Relaxed structures from a DFT study of one Zr atom on free-standing monolayer 1T-ZrS2 with two S vacancies, one in each face and as close as they can be

They can include metastable forms and reference structures, such as a clean host or a free molecule. Learned potentials proposed many of the starting structures, and made any amorphous part.

A slab (S30Zr17), relaxed in r2SCAN+rVV10:
47
Lattice="14.7135 0 0 -7.3568 12.7423 0 0 0 17" pbc="T T F"
S 0.757 2.707 6.637
S 4.803 2.774 6.741
S -4.638 12.048 6.662
S -0.976 5.843 6.875
S 2.786 5.866 6.855
S -2.788 8.983 6.883
S 0.916 9.032 6.927
S -0.895 12.228 6.874
S 8.345 2.688 6.991
S 11.966 2.665 6.964
S 10.089 5.821 6.991
S 6.512 5.887 6.982
S 8.29 9.027 6.959
S 4.608 9.112 7.043
S 2.831 12.18 7.047
Zr 2.747 1.597 7.705
Zr 0.903 4.809 8.219
Zr -2.742 11.121 8.238
Zr 6.432 1.637 8.34
Zr 4.634 4.762 8.32
Zr 2.718 7.875 8.345
Zr -0.939 7.952 8.333
Zr -0.867 1.792 8.353
Zr 11.924 4.807 8.411
Zr 10.131 7.905 8.412
Zr -6.243 11.073 8.357
Zr 0.819 11.166 8.359
Zr 10.116 1.607 8.461
Zr 8.277 4.776 8.526
Zr 6.446 7.955 8.456
Zr 4.331 10.998 8.665
S 12.168 0.511 9.734
S 4.393 0.602 9.666
S 2.729 3.548 9.657
S 6.522 10.274 9.738
S 8.235 0.528 9.836
S 0.897 6.825 9.775
S 4.573 6.874 9.825
S -0.999 10.104 9.785
S -0.803 3.69 9.864
S 6.368 3.685 9.853
S 10.152 3.7 9.928
S -2.723 6.922 9.868
S 8.279 6.941 9.924
S -4.568 10.19 9.864
S 2.601 9.997 9.967
Zr 2.087 1.257 10.363

A slab (S30Zr17, net moment 2 μB), relaxed in r2SCAN+rVV10:
47
Lattice="14.7135 0 0 -7.3568 12.7423 0 0 0 17" pbc="T T F"
S 0.906 2.74 6.532
S 4.667 2.705 6.803
S 11.879 2.702 6.79
S -0.934 5.88 6.814
S 2.794 5.884 6.822
S 8.269 2.628 6.931
S 10.072 5.82 6.884
S -2.808 9.013 6.905
S 0.925 9.044 6.929
S -4.671 12.122 6.87
S -0.936 12.226 6.892
S 6.447 5.877 6.957
S 8.245 9.057 6.956
S 2.812 12.125 7.012
S 4.597 9.094 7.052
Zr 2.639 1.662 8.034
Zr -0.83 1.831 8.131
Zr 10.15 1.611 8.336
Zr -2.696 4.729 8.287
Zr 0.926 4.717 8.264
Zr 4.513 4.716 8.33
Zr 2.677 7.827 8.334
Zr 10.167 7.827 8.33
Zr -0.939 7.903 8.266
Zr -2.752 11.184 8.307
Zr 6.38 1.644 8.385
Zr 8.264 4.749 8.384
Zr -6.265 10.964 8.439
Zr 0.804 11.166 8.376
Zr 6.388 7.881 8.46
Zr 4.318 10.98 8.66
S 12.226 0.527 9.585
S 4.402 0.571 9.695
S 8.268 0.546 9.785
S 2.762 3.635 9.773
S -0.921 3.707 9.797
S 6.41 3.704 9.827
S 10.144 3.683 9.796
S 0.87 6.822 9.78
S -2.75 6.895 9.793
S 4.551 6.89 9.844
S 8.293 6.881 9.835
S -0.98 10.08 9.771
S 6.481 10.22 9.781
S -4.569 10.08 9.862
S 2.588 10.003 9.964
Zr 0.89 2.225 10.468

A slab (S30Zr17, net moment 2 μB), relaxed in r2SCAN+rVV10:
47
Lattice="14.7135 0 0 -7.3568 12.7423 0 0 0 17" pbc="T T F"
S 0.932 2.639 6.741
S -4.608 12.234 6.742
S 4.713 2.724 6.775
S 11.859 2.695 6.777
S -0.931 5.834 6.808
S 10.126 5.849 6.84
S 2.823 5.867 6.826
S 8.261 8.927 6.777
S -2.772 9.022 6.808
S 0.95 9.046 6.842
S -0.866 12.257 6.826
S 8.299 2.671 6.893
S 6.46 5.855 6.894
S 4.6 9.129 6.919
S 2.847 12.165 6.919
Zr 2.938 1.699 8.045
Zr -0.97 1.765 8.099
Zr -6.315 11.023 8.101
Zr 0.938 4.814 8.203
Zr -0.917 7.968 8.225
Zr -2.721 11.151 8.203
Zr 6.544 1.601 8.347
Zr 10.178 1.572 8.337
Zr 8.287 4.787 8.348
Zr 11.916 4.807 8.299
Zr 4.656 4.871 8.348
Zr 10.119 7.919 8.299
Zr 2.764 7.95 8.279
Zr 6.448 8.032 8.337
Zr 0.908 11.164 8.278
Zr 4.459 11.072 8.576
S 4.516 0.559 9.637
S 2.74 3.635 9.637
S -0.842 3.62 9.697
S -2.728 6.922 9.732
S 0.903 6.876 9.688
S -0.953 10.09 9.688
S -4.644 10.206 9.698
S 8.272 0.509 9.795
S 12.052 0.621 9.759
S 6.456 3.73 9.786
S 10.153 3.737 9.779
S 4.574 6.913 9.796
S 8.31 6.928 9.78
S 6.561 10.131 9.759
S 2.7 10.056 9.899
Zr 6.94 12.505 10.259

A slab (S30Zr17), relaxed in r2SCAN+rVV10:
47
Lattice="14.7135 0 0 -7.3568 12.7423 0 0 0 17" pbc="T T F"
S -0.909 5.78 6.488
S 2.781 5.808 6.501
S 10.148 5.844 6.53
S 6.49 5.868 6.512
S 0.972 9.017 6.511
S 0.949 2.512 6.637
S 4.531 2.586 6.62
S 8.305 2.614 6.553
S 12.067 2.587 6.598
S -2.749 9.121 6.639
S 4.671 9.115 6.603
S 8.289 9.149 6.631
S -0.942 12.112 6.643
S 2.89 12.17 6.597
Zr 0.917 4.804 7.949
Zr 4.695 4.825 7.908
Zr -0.841 7.877 7.916
Zr 2.826 7.943 7.923
Zr 6.499 1.555 7.99
Zr 10.19 1.557 8.006
Zr 11.952 4.734 7.981
Zr 8.313 4.757 7.98
Zr -4.562 7.923 8.004
Zr 6.461 7.977 8.038
Zr 1.062 11.13 7.968
Zr -0.896 1.63 8.238
Zr 2.762 1.832 8.247
Zr -2.445 10.971 8.315
Zr 8.133 10.956 8.335
Zr 4.591 11.099 8.252
S 4.575 0.467 9.412
S 8.287 0.489 9.445
S 6.459 3.706 9.406
S 10.139 3.731 9.438
S 4.591 6.843 9.429
S -2.698 6.877 9.406
S 0.977 6.877 9.385
S 8.335 6.86 9.447
S -0.888 3.739 9.53
S 2.775 3.837 9.539
S 2.773 10.002 9.541
S -4.57 10.099 9.512
S 1.058 0.528 9.608
S 11.833 0.607 9.632
S -0.718 9.947 9.583
S 6.402 9.871 9.76
Zr 6.421 12.199 10.512

A slab (S30Zr17), relaxed in r2SCAN+rVV10:
47
Lattice="14.7135 0 0 -7.3568 12.7423 0 0 0 17" pbc="T T F"
S 2.599 12.29 6.296
S -0.928 5.835 6.52
S 2.832 5.814 6.514
S 4.768 8.825 6.457
S 0.888 8.955 6.501
S 0.992 2.63 6.638
S 12.052 2.632 6.567
S 8.223 2.651 6.594
S 4.581 2.668 6.692
S 10.094 5.918 6.661
S 6.501 5.953 6.737
S -1.073 12.176 6.677
S -2.836 9.119 6.801
S 8.278 9.298 7.089
Zr 4.336 10.961 7.579
Zr 10.093 1.552 7.907
Zr 2.807 7.951 7.94
Zr 0.991 11.125 7.868
Zr -2.775 4.825 8.023
Zr 0.984 4.945 7.951
Zr -0.831 7.909 8.001
Zr 6.468 1.571 8.098
Zr -0.873 1.896 8.106
Zr 8.285 4.77 8.135
Zr 4.692 4.909 8.082
Zr 2.83 1.938 8.25
Zr -4.555 7.89 8.278
Zr 6.337 8.045 8.37
Zr -2.449 10.981 8.405
Zr 8.194 10.692 9.069
S 12.106 0.328 9.243
S 0.927 0.396 9.189
S 8.374 0.494 9.428
S 10.191 3.62 9.431
S 2.741 10.101 9.4
S 4.506 0.514 9.499
S -0.889 3.8 9.54
S 0.98 6.946 9.484
S 6.444 3.7 9.553
S 2.746 3.87 9.622
S -2.644 6.826 9.55
S 4.476 6.9 9.63
S -0.681 10.009 9.64
S 8.348 6.766 9.655
S -4.353 9.957 9.913
Zr 4.949 10.779 10.283
S 6.912 9.408 10.704

A slab (S30Zr17), relaxed in r2SCAN+rVV10:
47
Lattice="14.7135 0 0 -7.3568 12.7423 0 0 0 17" pbc="T T F"
S 1.768 12.465 6.136
S 11.966 2.977 6.499
S 1.102 2.724 6.722
S 7.984 2.814 6.842
Zr 3.328 10.649 6.848
S -0.805 5.997 6.853
S 2.966 5.878 6.957
S 1.204 9.089 6.958
S 4.5 2.647 7.079
S 10.023 6.088 7.133
S 5.101 8.836 7.129
S 6.525 5.868 7.242
S -1.33 12.183 7.153
S 4.863 12.687 7.348
S -2.782 9.189 7.379
Zr 9.972 1.635 7.622
Zr -0.884 1.891 7.867
S 8.222 9.556 7.971
Zr -2.759 4.887 8.221
Zr 1.013 4.933 8.266
Zr 0.817 11.343 8.296
Zr -0.691 7.994 8.392
Zr 6.36 1.594 8.537
Zr 2.715 1.788 8.539
Zr 3.026 7.936 8.507
Zr 4.689 4.765 8.574
Zr 8.332 4.752 8.599
Zr 5.944 10.783 8.588
Zr -4.435 7.965 8.891
Zr 6.508 7.709 9.006
S 0.576 0.125 9.123
Zr -2.387 11.002 9.097
S 3.261 10.419 9.342
S 10.317 3.433 9.521
S 8.605 0.685 9.568
S -0.891 3.595 9.568
S 1.063 6.87 9.842
S 2.643 3.72 9.93
S -2.476 6.764 9.931
S 4.351 0.541 9.984
S 6.484 3.63 10.053
S -0.468 9.963 10.099
S 4.567 6.748 10.218
Zr 8.503 10.666 10.156
S 8.481 6.676 10.261
S -4.012 9.782 10.718
S 6.411 9.703 10.864

A slab (S30Zr17), relaxed in r2SCAN+rVV10:
47
Lattice="14.7135 0 0 -7.3568 12.7423 0 0 0 17" pbc="T T F"
S 0.809 3.032 6.516
S 4.712 2.622 6.749
S 11.841 2.761 6.796
S 8.409 2.721 6.909
S 2.884 5.987 6.864
S 6.565 5.907 6.974
S -0.981 5.984 6.95
Zr 6.668 10.591 6.96
S 10.134 5.886 7.083
S 0.938 9.048 7.108
S 4.631 9.158 7.138
S 2.823 12.173 7.081
S 8.537 9.054 7.246
S 0.597 0.006 7.292
S -2.729 9.024 7.297
S -1.108 12.105 7.323
Zr 2.654 1.932 7.796
Zr -1.007 1.913 8.01
Zr 6.7 1.691 8.23
Zr 0.981 4.968 8.208
Zr 4.659 4.838 8.31
Zr 10.172 1.624 8.502
Zr -2.755 4.89 8.459
Zr 6.518 7.869 8.548
Zr 2.845 7.973 8.509
Zr 8.361 4.796 8.554
Zr -0.774 7.877 8.626
Zr 0.909 11.109 8.56
Zr -4.519 7.857 8.783
Zr 4.292 11.199 8.817
Zr -5.846 10.942 8.93
Zr -2.506 10.772 8.979
S 3.316 0.036 9.287
S 2.738 3.555 9.573
S 6.585 10.354 9.603
S 12.259 0.695 9.714
S -0.764 3.651 9.673
S 6.389 3.616 9.785
S 8.265 0.626 9.885
S 4.631 6.794 9.918
S 10.202 3.725 9.956
S 1.067 6.801 9.951
S -2.59 6.75 10.099
S 8.25 6.78 10.106
S 2.667 9.972 10.131
S -0.649 9.991 10.282
S -4.309 9.732 10.484

A slab (S30Zr17), relaxed in r2SCAN+rVV10:
47
Lattice="14.7135 0 0 -7.3568 12.7423 0 0 0 17" pbc="T T F"
S 0.866 2.969 6.471
S 4.671 2.738 6.589
Zr 6.661 10.671 6.608
S 8.15 2.726 6.815
S -1.015 5.976 6.825
S 2.851 6.011 6.779
S 11.884 2.577 6.861
S 6.494 5.954 6.922
S 10.071 5.958 7.031
S 0.966 9.098 6.996
S -0.912 12.058 7.025
S 4.721 9.182 7.079
S -2.819 9.086 7.157
S 3.127 12.221 7.323
S -6.4 12.643 7.289
S 8.324 9.095 7.352
Zr 2.781 1.869 7.785
Zr -0.817 1.82 7.976
Zr 0.975 4.967 8.083
Zr 9.813 1.744 8.21
Zr 6.302 1.547 8.279
Zr 11.911 4.793 8.334
Zr 4.657 4.873 8.259
Zr -0.838 7.937 8.395
Zr 2.862 8.017 8.426
Zr 8.21 4.863 8.46
Zr 1.106 11.148 8.48
Zr 6.413 7.916 8.639
Zr -4.579 7.929 8.721
Zr -2.489 10.985 8.706
Zr 4.713 10.965 8.948
Zr 7.974 10.915 9.219
S 4.172 0.563 9.414
S 2.664 3.598 9.479
S -0.788 3.658 9.561
S 6.324 3.659 9.747
S 13.508 0.113 9.798
S 8.195 0.618 9.778
S 10.137 3.641 9.793
S 0.966 6.821 9.775
S 4.484 6.705 9.904
S -2.646 6.787 9.913
S -0.751 10.027 10.034
S 8.307 6.732 10.077
S 2.678 9.966 10.08
S -4.506 10.107 10.105
S 6.294 9.655 10.529

A slab (S30Zr17, net moment 2 μB), relaxed in r2SCAN+rVV10:
47
Lattice="14.7135 0 0 -7.3568 12.7423 0 0 0 17" pbc="T T F"
S 8.056 8.448 6.834
Zr -4.998 10.176 6.766
S 1.121 2.975 6.935
S 11.871 2.703 6.973
S 10.008 5.682 7.044
S 8.144 2.641 7.102
S -0.97 5.936 7.094
S -2.83 9.076 7.081
S 4.594 2.737 7.224
S 6.375 5.7 7.237
S 2.815 5.936 7.177
S 4.575 9.031 7.211
S 0.895 9.085 7.174
S -0.991 12.27 7.155
S -4.881 12.546 7.197
S 2.883 12.145 7.313
Zr -0.789 2.149 8.197
Zr 9.939 1.688 8.371
Zr 11.879 4.869 8.512
Zr 10.012 7.716 8.51
Zr 2.716 1.853 8.594
Zr 0.908 5.043 8.555
Zr 6.4 7.875 8.642
Zr -1.039 8.064 8.579
Zr 0.861 11.167 8.618
Zr -2.748 11.268 8.641
Zr 6.337 1.591 8.742
Zr 8.189 4.736 8.712
Zr 4.556 4.843 8.743
Zr 2.643 7.954 8.69
Zr 4.468 10.84 8.851
Zr -6.723 11.868 9.007
S 13.064 0.223 9.404
S -4.94 10.116 9.383
S -0.926 3.773 9.942
S 8.328 0.606 10.021
S 10.162 3.606 9.976
S -2.794 6.871 10.012
S 6.539 9.953 10.039
S 4.478 0.621 10.124
S 2.63 3.812 10.134
S 8.283 6.809 10.123
S 0.79 7.011 10.124
S -0.982 10.167 10.067
S 6.389 3.721 10.162
S 4.534 6.933 10.153
S 2.633 10.096 10.235

A slab (S30Zr17), relaxed in r2SCAN+rVV10:
47
Lattice="14.7135 0 0 -7.3568 12.7423 0 0 0 17" pbc="T T F"
S 1.051 3.029 6.511
S 11.864 2.619 6.754
S 4.737 2.763 6.789
S 8.169 2.723 6.907
S -1.024 5.985 6.857
S 2.843 5.986 6.943
S 10.011 5.907 6.972
Zr -4.807 10.592 6.964
S 6.444 5.89 7.079
S 0.926 9.051 7.101
S -2.771 9.157 7.132
S -0.958 12.174 7.077
S 8.038 9.055 7.248
S 1.262 0.006 7.301
S 4.594 9.029 7.299
S 2.976 12.108 7.327
Zr -0.792 1.931 7.8
Zr 2.869 1.918 8.002
Zr 9.875 1.694 8.233
Zr 0.879 4.97 8.2
Zr 11.916 4.839 8.309
Zr 6.403 1.627 8.497
Zr 8.216 4.797 8.549
Zr 4.618 4.891 8.452
Zr 10.057 7.871 8.547
Zr -0.984 7.974 8.5
Zr 2.636 7.877 8.62
Zr 0.955 11.11 8.553
Zr 6.381 7.856 8.783
Zr -2.429 11.199 8.809
Zr 7.71 10.937 8.938
Zr 4.372 10.773 8.984
S 13.264 0.037 9.297
S -0.874 3.56 9.572
S -4.719 10.351 9.609
S 4.316 0.695 9.704
S 2.625 3.652 9.666
S 10.185 3.62 9.786
S 8.306 0.624 9.882
S -2.765 6.796 9.915
S 0.795 6.801 9.943
S 6.371 3.726 9.95
S 4.449 6.748 10.095
S 8.324 6.778 10.105
S -0.802 9.972 10.123
S 2.511 9.989 10.279
S 6.17 9.728 10.489

A slab (S30Zr17), relaxed in r2SCAN+rVV10:
47
Lattice="14.7135 0 0 -7.3568 12.7423 0 0 0 17" pbc="T T F"
S 7.534 9.487 6.446
Zr -4.719 9.761 6.494
S -4.37 12.219 6.633
S 4.735 2.774 6.919
S -0.721 12.294 6.987
S 6.44 5.934 7.126
S -2.559 8.789 7.143
S 8.371 2.776 7.228
S 10.174 5.846 7.276
S 2.589 5.857 7.323
S 0.901 9.081 7.268
S 4.369 9.284 7.336
S 11.919 2.627 7.497
S -0.848 5.739 7.464
S 2.867 12.301 7.465
Zr 8.06 11.426 7.932
S 0.546 1.246 8.006
Zr 3.097 1.517 8.201
Zr -2.551 11.193 8.28
Zr 6.332 8.075 8.417
Zr 6.533 1.654 8.565
Zr 4.6 4.83 8.559
Zr 8.25 4.829 8.699
Zr 2.669 8.001 8.677
Zr 0.842 11.249 8.713
Zr -0.906 8.054 8.805
Zr 9.936 1.678 8.914
Zr -2.745 4.78 8.924
Zr -4.385 7.724 8.852
Zr 0.898 5.023 9.051
S -4.836 10.207 9.09
Zr 4.262 11.116 9.133
Zr 13.301 1.879 9.324
S 6.607 10.456 9.732
S 4.53 0.476 9.845
S 2.744 3.459 9.802
S 4.684 6.999 9.993
S 8.185 7.137 9.959
S 6.358 3.762 10.057
S -1.017 10.21 10.093
S 8.093 0.555 10.25
S 9.956 3.847 10.3
S -2.633 6.95 10.362
S 0.969 7.025 10.378
S 2.537 10.027 10.363
S 11.712 0.503 10.551
S -0.88 3.881 10.554

A slab (S30Zr17), relaxed in r2SCAN+rVV10:
47
Lattice="14.7135 0 0 -7.3568 12.7423 0 0 0 17" pbc="T T F"
S 8.288 8.158 6.363
Zr -5.273 10.301 6.699
S 6.889 11.281 6.675
S 4.507 8.904 6.798
S 6.327 5.475 6.978
S -2.948 9.149 6.989
S 0.822 9.052 7.014
S 2.809 12.36 7.013
S -4.515 12.66 6.976
S 8.134 2.697 7.086
S 10.151 5.569 7.149
S -0.945 12.289 7.075
S 4.681 2.747 7.186
S 2.584 5.68 7.284
S -0.982 5.72 7.392
S 12.057 2.597 7.579
Zr 6.423 7.619 7.958
Zr 4.588 11.076 8.036
S 0.675 2.168 8.082
Zr 9.957 7.787 8.365
Zr 2.699 7.952 8.421
Zr 9.806 1.722 8.502
Zr -1.1 8.097 8.458
Zr 0.856 11.159 8.488
Zr -2.791 11.335 8.499
Zr -6.687 12.336 8.498
Zr 6.431 1.593 8.713
Zr 3.127 1.73 8.736
Zr 8.204 4.703 8.681
Zr 4.552 4.769 8.765
Zr 11.777 4.963 8.929
Zr 0.83 4.938 8.966
S -5.227 10.331 9.245
Zr 13.42 2.023 9.45
S 2.95 10.161 9.711
S 4.695 7.093 9.809
S 8.045 7.054 9.81
S -0.951 10.167 9.926
S 5.808 12.323 9.901
S 8.358 0.45 10.051
S 0.867 7.136 10.059
S -2.89 7.169 10.052
S 4.626 0.483 10.244
S 10.012 3.639 10.195
S 6.41 3.748 10.184
S 2.763 3.767 10.251
S -1.057 4.122 10.637

A slab (S30Zr17), relaxed in r2SCAN+rVV10:
47
Lattice="14.7135 0 0 -7.3568 12.7423 0 0 0 17" pbc="T T F"
S 11.317 3.15 6.351
S 2.578 12.21 6.733
S 4.569 9.062 6.787
S 9.804 5.926 6.933
S 0.907 8.942 6.917
S 7.991 2.81 7.017
S 6.297 5.783 7.048
S -0.844 5.537 7.068
S 2.729 5.658 7.123
S -2.713 9.119 7.217
S 8.417 9.05 7.161
S -1.147 12.231 7.238
S 4.597 2.614 7.286
S 1.058 2.218 7.423
Zr -1.335 2.8 7.607
Zr 10.032 1.77 7.989
Zr 6.38 7.927 8.209
Zr 4.293 11.09 8.159
S -4.984 11.967 8.162
Zr 2.681 7.878 8.339
Zr 0.804 11.13 8.29
Zr 11.668 5.023 8.439
Zr -0.929 7.795 8.409
Zr 0.012 0.032 8.519
Zr 8.278 4.904 8.599
Zr -4.348 7.725 8.602
Zr 6.54 1.616 8.744
Zr 4.647 4.824 8.719
S 12.345 0.807 8.8
Zr 1.001 4.726 8.766
Zr 3.059 1.665 8.872
Zr -2.667 10.967 8.985
Zr 8.699 10.015 9.381
S 6.318 10.608 9.613
S 2.78 10.127 9.747
S 8.516 0.511 9.76
S 10.056 3.582 9.789
S -1.077 3.715 9.859
S 1.03 6.931 9.944
S 4.646 7.096 9.862
S 8.16 7.214 9.937
S -0.645 9.935 9.997
S 6.453 3.784 10.14
S -2.473 6.826 10.098
S 4.779 0.513 10.274
S 2.797 3.68 10.273
S -3.976 9.629 10.649

A slab (S30Zr17), relaxed in r2SCAN+rVV10:
47
Lattice="14.7135 0 0 -7.3568 12.7423 0 0 0 17" pbc="T T F"
S 0.882 2.879 6.498
S 4.705 2.719 6.617
Zr 6.699 10.747 6.643
S 11.908 2.683 6.743
S -0.974 5.961 6.719
S 2.899 5.994 6.71
S 8.335 2.644 6.908
S 10.093 5.914 6.922
S 6.571 5.97 6.894
S 0.989 9.054 6.855
S -2.804 9.107 7.04
S -0.914 12.096 6.971
S 4.765 9.23 7.068
S 3.056 12.158 7.09
S 8.371 9.075 7.212
S -6.548 12.702 7.726
Zr 2.807 1.906 7.868
Zr 0.993 4.929 8.009
Zr -0.955 1.872 8.054
Zr 4.709 4.892 8.206
Zr 6.468 1.58 8.261
Zr -2.8 4.863 8.269
Zr -0.816 7.91 8.278
Zr 2.869 8.006 8.329
Zr 1.09 11.115 8.295
Zr 10.107 1.601 8.393
Zr 8.289 4.79 8.409
Zr 6.465 7.914 8.602
Zr 10.14 7.913 8.581
Zr -2.483 10.957 8.633
Zr 4.623 11.069 8.931
Zr 8.122 10.659 9.193
S 4.259 0.54 9.398
S 2.714 3.663 9.497
S -0.764 3.731 9.566
S 12.275 0.675 9.728
S 6.38 3.659 9.725
S 0.988 6.838 9.676
S 8.259 0.537 9.759
S 10.221 3.719 9.794
S -2.59 6.821 9.821
S 4.517 6.754 9.837
S -0.718 10.011 9.915
S 8.329 6.739 10.004
S 2.639 9.97 9.968
S -4.372 9.978 10.119
S 6.245 9.83 10.502

A slab (S30Zr17, net moment 2 μB), relaxed in r2SCAN+rVV10:
47
Lattice="14.7135 0 0 -7.3568 12.7423 0 0 0 17" pbc="T T F"
Zr 6.47 10.534 6.53
S 4.769 2.757 7.037
S 11.922 2.682 7.14
S 0.874 2.54 7.216
S 8.336 2.681 7.233
S -0.939 5.881 7.167
S 2.806 5.871 7.156
S 6.486 5.938 7.223
S 10.106 5.865 7.211
S 8.279 9.05 7.208
S -2.788 9.075 7.207
S 0.945 9.056 7.174
S 4.596 9.128 7.226
S -0.913 12.215 7.217
S 2.952 12.192 7.308
S -4.871 12.231 7.414
Zr 3.037 1.779 8.338
Zr 0.968 4.88 8.538
Zr 6.551 1.594 8.628
Zr 13.621 1.797 8.559
Zr -0.906 8.01 8.621
Zr 0.975 11.115 8.617
Zr 10.107 1.577 8.698
Zr -2.811 4.932 8.675
Zr 4.677 4.931 8.667
Zr 8.294 4.858 8.738
Zr 2.846 8.045 8.669
Zr 6.425 8.042 8.739
Zr 10.055 8.031 8.716
Zr -2.795 11.149 8.665
Zr 8.183 10.929 8.87
Zr 4.714 11.099 8.966
S 2.758 3.665 9.947
S 4.541 0.635 9.989
S -0.887 3.703 10.044
S 0.912 6.882 10.043
S 8.29 0.534 10.111
S 12.029 0.639 10.131
S 6.428 3.717 10.075
S 10.163 3.748 10.1
S -2.714 6.941 10.12
S -0.913 10.132 10.071
S 4.56 6.876 10.18
S 8.29 6.882 10.188
S -4.524 10.059 10.21
S 2.688 10.055 10.197
S 6.449 10.022 10.47

A slab (S30Zr17, net moment 2 μB), relaxed in r2SCAN+rVV10:
47
Lattice="14.7135 0 0 -7.3568 12.7423 0 0 0 17" pbc="T T F"
Zr -4.753 10.075 6.47
S 11.651 2.872 7.023
S 1.038 2.855 7.087
S 7.993 2.753 7.285
S 4.607 2.731 7.359
S -0.992 5.944 7.361
S 9.93 5.929 7.353
S 8.053 8.884 7.376
S -2.782 9.001 7.365
S -1.027 12.232 7.449
S -4.86 12.311 7.429
S 6.315 5.821 7.485
S 2.758 5.922 7.474
S 4.537 9.001 7.549
S 0.882 9.071 7.479
S 2.956 12.234 7.644
Zr -1.024 2.176 8.085
Zr 9.793 1.798 8.506
Zr 2.864 1.756 8.65
Zr 0.858 4.981 8.792
Zr 11.779 4.994 8.759
Zr -2.959 11.141 8.846
S 6.428 12.634 8.848
Zr 8.165 4.882 8.944
Zr 10.02 8.008 8.897
Zr -1.068 8.056 8.924
Zr 0.786 11.148 8.895
Zr 6.324 1.589 8.965
Zr 4.552 4.891 9.013
Zr 6.455 7.899 9.041
Zr 2.62 7.961 9.015
Zr 8.272 10.81 8.969
Zr 4.512 10.837 9.088
S -1.045 3.579 10.02
S 8.303 0.652 10.214
S 10.124 3.617 10.163
S 2.592 3.655 10.236
S 4.419 0.622 10.284
S -1 10.192 10.347
S 6.368 3.724 10.38
S -2.823 6.893 10.355
S 0.759 6.894 10.398
S 8.288 6.837 10.466
S 4.492 6.887 10.477
S 6.395 9.948 10.53
S -4.65 10.091 10.495
S 2.634 10.135 10.472

A slab (S30Zr16), relaxed in r2SCAN+rVV10:
46
Lattice="14.7135 0 0 -7.3568 12.7423 0 0 0 17" pbc="T T F"
Zr -4.811 10.021 6.418
S 1.007 2.847 6.948
S 11.636 2.858 6.871
S 7.995 2.803 7.149
S -4.7 12.296 7.128
S 4.617 2.772 7.196
S -0.986 5.923 7.228
S 9.927 5.989 7.302
S -2.786 8.997 7.264
S -0.986 12.241 7.282
S 6.312 5.914 7.444
S 2.74 5.96 7.364
S 0.916 9.042 7.353
S 4.561 9.016 7.517
S 8.041 9 7.451
S 2.924 12.219 7.504
Zr -1.058 2.085 7.95
Zr 9.794 1.791 8.324
Zr 2.852 1.699 8.384
Zr 11.794 5.018 8.602
Zr 0.863 4.9 8.668
Zr 0.8 11.169 8.708
S 6.448 12.618 8.705
Zr 6.317 1.548 8.783
Zr 8.15 4.908 8.845
Zr -1.049 8.065 8.775
Zr -2.99 11.145 8.773
Zr 4.537 4.867 8.904
Zr 9.999 8.147 8.926
Zr 2.627 7.973 8.953
Zr 4.6 10.912 9.009
Zr 6.401 7.998 9.114
S -1.053 3.549 9.861
S 10.119 3.597 9.999
S 4.412 0.664 10.091
S 8.287 0.667 10.055
S 2.578 3.582 10.066
S 6.364 3.705 10.226
S -2.78 6.835 10.231
S 0.779 6.856 10.247
S -0.937 10.171 10.195
S 2.623 10.152 10.327
S 4.422 6.819 10.414
S 8.275 6.819 10.395
S -4.46 10.078 10.374
S 6.15 9.879 10.582
